the reaction Rh(acac)(cod)* → Rh(acac)* + cod* on Rh(111), acac: acetylacetonate, cod: 1,5-cyclooctadiene | harmonic transition-state theory on RPBE//rev-vdW-DF2 (remark: the path may rise further; only an estimate, as no saddle converged; the reactant is unbound in this method, so this means little) | decadic logarithm of the forward rate coefficient in s⁻¹ at 200 °C -7.0 | decadic logarithm of the forward rate coefficient in s⁻¹ at 300 °C -3.3 | decadic logarithm of the forward rate coefficient in s⁻¹ at 400 °C -0.7
the reaction CH3C(CH3)NCCHN* → CH3C(CH2)NCCHN* + H* on Al/Co-terminated CoAl(110) | harmonic transition-state theory on r2SCAN+rVV10//rev-vdW-DF2 (remark: the same calculation in rev-vdW-DF2 missed its lab check on barriers; the energy of spin polarization is rev-vdW-DF2's; the slab's lower magnetic state isn't used) | decadic logarithm of the forward rate coefficient in s⁻¹ at 200 °C 5.6 | decadic logarithm of the forward rate coefficient in s⁻¹ at 300 °C 6.9 | decadic logarithm of the forward rate coefficient in s⁻¹ at 400 °C 7.7
CH4 dissociation to CH3 + H on Mo(110) with 5.3 preadsorbed CH3 per nm², A = 1.12 nm² | harmonic transition-state theory on r2SCAN+rVV10//rev-vdW-DF2 (remark: the same calculation in rev-vdW-DF2 missed its lab check on clean surfaces' barriers; the barrier may be too high, as the path starts above the reactants' lowest state) | decadic logarithm of the forward rate coefficient in s⁻¹ at 200 °C 0.0 | decadic logarithm of the forward rate coefficient in s⁻¹ at 300 °C 1.8 | decadic logarithm of the forward rate coefficient in s⁻¹ at 400 °C 3.0 | log10 of the backward rate constant in site⁻¹ s⁻¹ at 300 °C and unit coverages 3.4 | log10 of the reactive sticking coefficient at 300 °C, neglecting site blocking by the layer -9.6
reaction Ru(C2H5)Cp(CO)2* + O* → Ru(CH3CH)Cp(CO)2* + OH* on Ru(0001) precovered with 5.0 O per nm², A = 1.59 nm² | harmonic transition-state theory on optB88-vdW//rev-vdW-DF2 (remark: the same calculation in rev-vdW-DF2 missed its lab check on clean surfaces' barriers; may be too fast, as any rise to the separated fragments isn't counted) | log10 k_fwd (s⁻¹ per site, unit coverages) at 200 °C 1.6 | log10 k_fwd (s⁻¹ per site, unit coverages) at 300 °C 3.5 | log10 k_fwd (s⁻¹ per site, unit coverages) at 400 °C 4.9
reaction Ni(EtCp)2* → Ni(cyclo[C(CHCH3)CHCHCHCH])(EtCp)* + H* on Ni-terminated δ-Ni2Si(100) (axes b < a < c) | harmonic transition-state theory on RPBE//rev-vdW-DF2 | decadic logarithm of the forward rate coefficient in s⁻¹ at 200 °C 7.6 | decadic logarithm of the forward rate coefficient in s⁻¹ at 300 °C 8.5 | decadic logarithm of the forward rate coefficient in s⁻¹ at 400 °C 9.1 | log10 of the backward rate constant in site⁻¹ s⁻¹ at 300 °C and unit coverages -2.5 | log10 of the reaction probability per incident gas molecule at 300 °C -8.6
surface reaction COOH_ads → CO_ads + OH_ads on NiSi2(111), Si termination | harmonic transition-state theory on rev-vdW-DF2 (remark: this method missed its lab check on barriers) | decadic logarithm of the forward rate coefficient in s⁻¹ at 200 °C 6.1 | decadic logarithm of the forward rate coefficient in s⁻¹ at 300 °C 7.2 | decadic logarithm of the forward rate coefficient in s⁻¹ at 400 °C 8.0 | log10 of the backward rate constant in site⁻¹ s⁻¹ at 300 °C and unit coverages 2.6
SiI3CH2CHCH2* dissociation to SiI2CH2CHCH2* + I* on Si-terminated RhSi(011), a MnP-type structure indexed with b < a < c | harmonic transition-state theory on rev-vdW-DF2 (remark: this method missed its lab check on barriers) | decadic logarithm of the forward rate coefficient in s⁻¹ at 200 °C 4.4 | decadic logarithm of the forward rate coefficient in s⁻¹ at 300 °C 5.9 | decadic logarithm of the forward rate coefficient in s⁻¹ at 400 °C 6.9 | log10 of the backward rate constant in site⁻¹ s⁻¹ at 300 °C and unit coverages -8.4 | log10 of the reaction probability per incident gas molecule at 300 °C -1.5
CH3N(CH2)CH2CH2N(CH3)CH3* → CH3N(CH3)CH2CH2NCH3* + CH2* on Ni/Si-terminated NiSi(111) | harmonic transition-state theory on RPBE//rev-vdW-DF2 | decadic logarithm of the forward rate coefficient in s⁻¹ at 200 °C 6.4 | decadic logarithm of the forward rate coefficient in s⁻¹ at 300 °C 7.6 | decadic logarithm of the forward rate coefficient in s⁻¹ at 400 °C 8.5 | log10 of the backward rate constant in site⁻¹ s⁻¹ at 300 °C and unit coverages -3.6
the reaction NH* + O* → OH* + N* on Cu(111) | harmonic transition-state theory on r2SCAN+rVV10//rev-vdW-DF2 (remark: the same calculation in rev-vdW-DF2 missed its lab check on barriers) | log10 k_fwd (s⁻¹ per site, unit coverages) at 200 °C -3.1 | log10 k_fwd (s⁻¹ per site, unit coverages) at 300 °C -0.2 | log10 k_fwd (s⁻¹ per site, unit coverages) at 400 °C 1.8 | log10 of the backward rate constant in site⁻¹ s⁻¹ at 300 °C and unit coverages 5.3
Al(CH3)3_ads → Al(CH3)2_ads + CH3_ads on CuAl2(001) (θ phase, Al termination, 8.2 preadsorbed Cl/nm²), A = 1.46 nm² | harmonic transition-state theory on RPBE//rev-vdW-DF2 (remark: the surface itself rearranges; the layer rearranges into a higher form than its reference, and a lower one may exist; may be too fast, as any rise to the separated fragments isn't counted; the reactant is unbound in this method, so this means little) | decadic logarithm of the forward rate coefficient in s⁻¹ at 200 °C 4.3 | decadic logarithm of the forward rate coefficient in s⁻¹ at 300 °C 5.9 | decadic logarithm of the forward rate coefficient in s⁻¹ at 400 °C 7.0
dissociation of adsorbed SiBrCl3 into adsorbed SiCl3 and adsorbed Br on the Si-terminated (021) surface of C49-TiSi2 (indexed with a < c < b) | harmonic transition-state theory on RPBE//rev-vdW-DF2 (remark: the saddle is mainly another motion than the bond's breaking; the reactant is unbound in this method, so this means little) | decadic logarithm of the forward rate coefficient in s⁻¹ at 200 °C 2.2 | decadic logarithm of the forward rate coefficient in s⁻¹ at 300 °C 4.0 | decadic logarithm of the forward rate coefficient in s⁻¹ at 400 °C 5.3
Al(CH3CH(CH2)CH3)* + H* → Al* + CH3CH(CH3)CH3* on Al/Sc-terminated Al3Sc(111) | harmonic transition-state theory on rev-vdW-DF2 (remark: this method missed its lab check on barriers) | log10 k_fwd (s⁻¹ per site, unit coverages) at 200 °C -7.8 | log10 k_fwd (s⁻¹ per site, unit coverages) at 300 °C -4.1 | log10 k_fwd (s⁻¹ per site, unit coverages) at 400 °C -1.6 | log10 of the backward rate constant in site⁻¹ s⁻¹ at 300 °C and unit coverages -3.0
elementary step CCHCHC(C)O* + * → CCHCHCO* + C* on Ir(211) | harmonic transition-state theory on RPBE//rev-vdW-DF2 (remark: the barrier may be far too high, as the path may not begin at the reactant's lowest pose) | decadic logarithm of the forward rate coefficient in s⁻¹ at 200 °C 4.0 | decadic logarithm of the forward rate coefficient in s⁻¹ at 300 °C 5.8 | decadic logarithm of the forward rate coefficient in s⁻¹ at 400 °C 7.0 | log10 of the backward rate constant in site⁻¹ s⁻¹ at 300 °C and unit coverages -0.4
bond cleavage in MoBr2* yielding MoBr* and Br* on the Mo/N-terminated (001) facet of β-phase Mo2N | harmonic transition-state theory on optB88-vdW//rev-vdW-DF2 (remark: the same calculation in rev-vdW-DF2 missed its lab check on barriers) | decadic logarithm of the forward rate coefficient in s⁻¹ at 200 °C 8.2 | decadic logarithm of the forward rate coefficient in s⁻¹ at 300 °C 8.9 | decadic logarithm of the forward rate coefficient in s⁻¹ at 400 °C 9.5 | log10 of the backward rate constant in site⁻¹ s⁻¹ at 300 °C and unit coverages 9.5
the reaction cyclo[CH(SiI)CHCHCHCH]* → cyclo[CH(Si)CHCHCHCH]* + I* on Si-terminated tetragonal MoSi2(112) | harmonic transition-state theory on RPBE//rev-vdW-DF2 (remark: close to its periodic image, so may depend on the cell's size; the saddle is mainly another motion than the bond's breaking) | decadic logarithm of the forward rate coefficient in s⁻¹ at 200 °C 7.6 | decadic logarithm of the forward rate coefficient in s⁻¹ at 300 °C 8.6 | decadic logarithm of the forward rate coefficient in s⁻¹ at 400 °C 9.4 | log10 of the backward rate constant in site⁻¹ s⁻¹ at 300 °C and unit coverages 6.2
splitting of chemisorbed SiClI into adsorbed SiCl and an iodine adatom on Si-terminated CoSi2(111) | harmonic transition-state theory on rev-vdW-DF2 (remark: this method missed its lab check on barriers; the saddle has no imaginary mode on a rigid slab) | decadic logarithm of the forward rate coefficient in s⁻¹ at 200 °C 10.3 | decadic logarithm of the forward rate coefficient in s⁻¹ at 300 °C 10.7 | decadic logarithm of the forward rate coefficient in s⁻¹ at 400 °C 11.0 | log10 of the backward rate constant in site⁻¹ s⁻¹ at 300 °C and unit coverages 7.3
H-transfer step from adsorbed SiHCl3 to the W(110) surface, SiHCl3* → SiCl3* + H* | harmonic transition-state theory on r2SCAN+rVV10//rev-vdW-DF2 (remark: the same calculation in rev-vdW-DF2 missed its lab check on barriers; it probably has a faster way to split; the saddle is mainly another motion than the bond's breaking) | decadic logarithm of the forward rate coefficient in s⁻¹ at 200 °C 10.2 | decadic logarithm of the forward rate coefficient in s⁻¹ at 300 °C 10.6 | decadic logarithm of the forward rate coefficient in s⁻¹ at 400 °C 10.8 | log10 of the backward rate constant in site⁻¹ s⁻¹ at 300 °C and unit coverages -9.8 | log10 of the reaction probability per incident gas molecule at 300 °C -0.1
dissociation of TiBr3* into TiBr2* and Br* on the Si-terminated TiSi(210) surface (lattice parameters b < c < a) | harmonic transition-state theory on rev-vdW-DF2 (remark: this method missed its lab check on barriers) | decadic logarithm of the forward rate coefficient in s⁻¹ at 200 °C 7.5 | decadic logarithm of the forward rate coefficient in s⁻¹ at 300 °C 8.4 | decadic logarithm of the forward rate coefficient in s⁻¹ at 400 °C 9.0 | log10 of the backward rate constant in site⁻¹ s⁻¹ at 300 °C and unit coverages 12.0
reaction Ni(EtCp)2* → Ni(cyclo[C(CHCH3)CHCHCHCH])(EtCp)* + H* on Ni(111) | harmonic transition-state theory on r2SCAN+rVV10//rev-vdW-DF2 (remark: the same calculation in rev-vdW-DF2 missed its lab check on barriers) | decadic logarithm of the forward rate coefficient in s⁻¹ at 200 °C 9.4 | decadic logarithm of the forward rate coefficient in s⁻¹ at 300 °C 10.1 | decadic logarithm of the forward rate coefficient in s⁻¹ at 400 °C 10.6 | log10 of the reaction probability per incident gas molecule at 300 °C 0.0
reaction SiN(CH3)2* → N(CH3)2* + Si* on Si-terminated PtSi(011) (axes b < a < c) | harmonic transition-state theory on r2SCAN+rVV10//rev-vdW-DF2 (remark: the same calculation in rev-vdW-DF2 missed its lab check on barriers) | decadic logarithm of the forward rate coefficient in s⁻¹ at 200 °C 10.5 | decadic logarithm of the forward rate coefficient in s⁻¹ at 300 °C 11.0 | decadic logarithm of the forward rate coefficient in s⁻¹ at 400 °C 11.3 | log10 of the backward rate constant in site⁻¹ s⁻¹ at 300 °C and unit coverages 7.5
reaction Al(CH3CH(CH2)CH3)(Cp)* → Al(CH3CH(CH2)CH3)* + (Cp)* on Al-terminated Al3Ta(110) | harmonic transition-state theory on optB88-vdW//rev-vdW-DF2 (remark: the same calculation in rev-vdW-DF2 missed its lab check on barriers) | decadic logarithm of the forward rate coefficient in s⁻¹ at 200 °C 6.8 | decadic logarithm of the forward rate coefficient in s⁻¹ at 300 °C 7.9 | decadic logarithm of the forward rate coefficient in s⁻¹ at 400 °C 8.6 | log10 of the backward rate constant in site⁻¹ s⁻¹ at 300 °C and unit coverages 7.8
decomposition of chemisorbed or physisorbed CH2CH to surface-bound CH2C and H on Co/Si-terminated CoSi(100) | harmonic transition-state theory on r2SCAN+rVV10//rev-vdW-DF2 (remark: the same calculation in rev-vdW-DF2 missed its lab check on barriers; the slab's lower magnetic state isn't used) | decadic logarithm of the forward rate coefficient in s⁻¹ at 200 °C 1.6 | decadic logarithm of the forward rate coefficient in s⁻¹ at 300 °C 3.7 | decadic logarithm of the forward rate coefficient in s⁻¹ at 400 °C 5.1 | log10 of the backward rate constant in site⁻¹ s⁻¹ at 300 °C and unit coverages 9.3
surface reaction WCl5* + H* → WCl4* + HCl* on the Si-terminated (112) surface of tetragonal WSi2 | harmonic transition-state theory on rev-vdW-DF2 (remark: this method missed its lab check on barriers; close to its periodic image, so may depend on the cell's size; only an estimate, as no saddle converged; a reactant or product has no intact minimum) | log10 k_fwd (s⁻¹ per site, unit coverages) at 200 °C -6.9 | log10 k_fwd (s⁻¹ per site, unit coverages) at 300 °C -3.3 | log10 k_fwd (s⁻¹ per site, unit coverages) at 400 °C -0.7
reaction EtCpH* → (EtCp)* + H* on Al/Ni-terminated NiAl(110), EtCpH: 1-ethylcyclopentadiene | harmonic transition-state theory on r2SCAN+rVV10//rev-vdW-DF2 (remark: the same calculation in rev-vdW-DF2 missed its lab check on barriers) | decadic logarithm of the forward rate coefficient in s⁻¹ at 200 °C 8.9 | decadic logarithm of the forward rate coefficient in s⁻¹ at 300 °C 9.7 | decadic logarithm of the forward rate coefficient in s⁻¹ at 400 °C 10.3 | log10 of the backward rate constant in site⁻¹ s⁻¹ at 300 °C and unit coverages 5.1 | log10 of the reaction probability per incident gas molecule at 300 °C -0.5